DFT results

Task: estimate the PET-MAD-S 1.6 (machine-learned potential) result for Ca₃SnSe₄ (space group Pm3̄m).
Answer: Voigt–Reuss–Hill shear modulus 32.63 GPa, E_Hill 81.41 GPa, Γ-point frequency of the computational cell's topmost phonon branch 180.7 cm-1, alloy formation enthalpy from the Fm3̄m parent compounds SnSe and CaSe 3.357 meV per atom, ν_VRH 0.247 and speed of sound (longitudinal, polycrystalline) 4.730 km s⁻¹

Task: estimate the PET-OMat-S (machine-learned potential) result for Pt₅Al (space group P6̄2m).
Answer: Voigt–Reuss–Hill shear modulus 18.96 GPa, E_Hill 55.30 GPa, C11 268.4 GPa, C12 240.5 GPa, C13 171.5 GPa and C33 293.1 GPa

Q: What does PET-OMat-S (machine-learned potential) give for Mn₃Co₃Si₂ (space group R3m)?
A: The Voigt–Reuss–Hill shear modulus is 102.5 GPa, the E_Hill is 263.9 GPa, the C11 is 373.9 GPa, the C12 is 137.3 GPa, the C13 is 109.3 GPa and the C33 is 403.7 GPa.

Q: What does PET-OMAD-S (machine-learned potential) give for LaYMo2N6 (space group Pm)?
A: The Voigt–Reuss–Hill shear modulus is 44.88 GPa, the E_Hill is 117.8 GPa, the Γ-point frequency of the computational cell's topmost phonon branch is 909.1 cm-1, the alloy formation enthalpy from the P21/m parent compounds YMoN₃ and LaMoN₃ is 6.748 meV per atom, the ν_VRH is 0.312 and the speed of sound (longitudinal, polycrystalline) is 5.583 km s⁻¹.